DFT results

Crystal	Symmetry	System	Functional	Remark	Result	experiment
Al₆BAs₇	R3m	Va_B⁰, supercell of 56 atoms	r²SCANh	doubtful: the k-mesh, or the interpolation on it, may be too coarse	computed max. energy gap near E_F 0.381 eV; computed energy gap between occupied and unoccupied states 0.130 eV	-
Pb₆SSe₂Te₃	P3m1	I_Se (site 2 of 2), on 1 of 8 sublattice sites	HSE	-	computed max. energy gap near E_F 0.835 eV; computed energy gap between occupied and unoccupied states 0.000 eV	-
ordered Mg₀.₂Cd₀.₂Hg₀.₆S	R3m	-	DD-PBE0	-	computed max. energy gap near E_F 1.011 eV; computed energy gap between occupied and unoccupied states 1.011 eV	-
Zn₇S₄Se₃	Cm	Cd_Zn (site 4 of 7), on 1 of 14 sublattice sites	r²SCAN	-	computed max. energy gap near E_F 2.034 eV; computed energy gap between occupied and unoccupied states 2.034 eV	-
Ba2H3I	P-3m1	neutral Ba vacancy, 24-atom cell	optB88-vdW	-	computed max. energy gap near E_F 2.941 eV; computed energy gap between occupied and unoccupied states 2.941 eV	-
A-type Y₂O₃	-	Se_O (6-fold site), on 1 of 27 sublattice sites	HSE	-	computed max. energy gap near E_F 4.931 eV; computed energy gap between occupied and unoccupied states 4.931 eV	undoped Y2O3 (Ia-3): band gap = 5.6 eV (approximate)
Li₂YBiTe₄	P2/m	Li_Te⁰ (next to 2 Bi, 3 Li and 1 Y), supercell of 32 atoms	HSE	doubtful: a hybrid seldom loses a moment, so this one has probably kept a false state from its start	computed max. energy gap near E_F 0.843 eV; computed energy gap between occupied and unoccupied states 0.000 eV; net spin magnetic moment per cell 0.000 μB; largest local magnetic moment (spin contribution) 0.000 μB	-
tetragonal Mg₂TiO₄	-	-	HSE	-	computed max. energy gap near E_F 5.181 eV; computed energy gap between occupied and unoccupied states 5.181 eV	-
ordered CsLaS₀.₅Se₁.₅	P3m1	I_Se (site 3 of 3), on 1 of 12 sublattice sites	r²SCAN+rVV10	-	computed max. energy gap near E_F 2.479 eV; computed energy gap between occupied and unoccupied states 0.000 eV	-
In₂Al₅P₃As₄	R3m	Sb_As (site 3 of 4), on 1 of 12 sublattice sites	HSE	-	computed max. energy gap near E_F 1.899 eV; computed energy gap between occupied and unoccupied states 1.899 eV	-
Al5P4Sb	R3m	-	HSE	-	computed max. energy gap near E_F 0.552 eV; computed energy gap between occupied and unoccupied states 0.552 eV	-
GaAl7As4Sb4	R3m	-	HSE	-	computed max. energy gap near E_F 1.135 eV; computed energy gap between occupied and unoccupied states 1.135 eV	-
Rb2GeCl4Br2	I4/mmm	Se substituting for Cl, 1 in 16	r²SCAN+rVV10	-	computed max. energy gap near E_F 0.871 eV; computed energy gap between occupied and unoccupied states 0.871 eV	-
delafossite LaCuO2	R-3m	-	DD-RSH-CAM	-	computed max. energy gap near E_F 4.710 eV; computed energy gap between occupied and unoccupied states 4.710 eV	-
InGaAlSb₃	P2	-	DD-PBE0	-	computed max. energy gap near E_F 0.545 eV; computed energy gap between occupied and unoccupied states 0.545 eV	-
Al₅Sb₃Se₃	Pmm2	-	HISS	-	computed max. energy gap near E_F 1.743 eV; computed energy gap between occupied and unoccupied states 1.743 eV	-